DFT results

rev-vdW-DF2 run on AlH2Cl surface species on an Al3Ta(110) slab with aluminum termination finished: shortest adsorbate-surface Al-Al bond length = 2.62 Å, shortest Al-Ta distance (adsorbate Al, surface Ta) = 2.73 Å, shortest H-Al distance (adsorbate H, surface Al) = 1.76 Å, d(Al–Cl) in the adsorbate = 2.15 Å, d(Al–H) in the adsorbate = 1.78 Å
rev-vdW-DF2 run on atomic Al adsorbed on Al-terminated θ-CuAl2(001) precovered with 15.7 Al per nm², 1.46 nm² cell (remark: the surface itself rearranges) finished: shortest adsorbate-surface Al-Al bond length = 2.66 Å
rev-vdW-DF2 run on Al(CH3)2 on Al/Sc-terminated Al3Sc(111) with 16.4 preadsorbed Al atoms/nm², 1.16 nm² cell (remark: the surface itself rearranges; the layer rearranges into a lower form than its reference; an adsorbed state may be short-lived) finished: shortest adsorbate-surface Al-Al bond length = 2.66 Å, d(Al–C) in the adsorbate = 1.98 Å, d(C–H) in the adsorbate = 1.10 Å
rev-vdW-DF2 run on Al(CH3CH(CH2)CH3)3 adsorbed on Al/Ni-terminated NiAl(110) precovered with 12.2 Al per nm², 1.64 nm² cell finished: shortest adsorbate-surface Al-Al bond length = 2.71 Å, shortest C-Al distance (adsorbate C, surface Al) = 2.21 Å, maximum Al–C bond distance in the adsorbate = 2.27 Å, max. C-C bond length (adsorbate) = 1.55 Å
rev-vdW-DF2 run on AlHCl2 surface species on an Al3Ti(110) slab with aluminum termination finished: shortest adsorbate-surface Al-Al bond length = 2.62 Å, shortest Al-Ti distance (adsorbate Al, surface Ti) = 2.66 Å, shortest Cl-Al distance (adsorbate Cl, surface Al) = 2.59 Å, shortest H-Al distance (adsorbate H, surface Al) = 1.75 Å, d(Al–Cl) in the adsorbate = 2.26 Å, d(Al–H) in the adsorbate = 1.79 Å
rev-vdW-DF2 run on Al(N(CH3)2)2Cp adsorbed on Al-terminated γ-TiAl(110) finished: shortest adsorbate-surface Al-Al bond length = 2.71 Å, shortest Al-Ti distance (adsorbate Al, surface Ti) = 2.90 Å, shortest N-Al distance (adsorbate N, surface Al) = 2.03 Å, maximum Al–N bond distance in the adsorbate = 2.02 Å, maximum C–N bond distance in the adsorbate = 1.48 Å, max. C-C bond length (adsorbate) = 1.46 Å
rev-vdW-DF2 run on Al(C2H5)2Cl surface species on a RuAl(100) slab with aluminum termination finished: shortest adsorbate-surface Al-Al bond length = 2.57 Å, shortest Al-Ru distance (adsorbate Al, surface Ru) = 2.58 Å, shortest C-Al distance (adsorbate C, surface Al) = 2.25 Å, shortest Cl-Al distance (adsorbate Cl, surface Al) = 2.40 Å, maximum Al–C bond distance in the adsorbate = 2.18 Å, intramolecular C–C bond length of the adsorbed species = 1.53 Å
rev-vdW-DF2 run on Al(N(CH3)2)2(acac)* on Al–Rh-terminated RhAl(110), acac: acetylacetonate finished: shortest adsorbate-surface Al-Al bond length = 3.11 Å, shortest C-Rh distance (adsorbate C, surface Rh) = 2.17 Å, shortest O-Al distance (adsorbate O, surface Al) = 1.90 Å, shortest N-Rh distance (adsorbate N, surface Rh) = 2.29 Å, max. C-C bond length (adsorbate) = 1.52 Å, d(Al–O) in the adsorbate = 1.81 Å
rev-vdW-DF2 run on AlCl3 on an otherwise clean Al(111) surface, coverage 0.91 per nm², intact finished: shortest Al(ads)–Al(surf) bond = 2.60 Å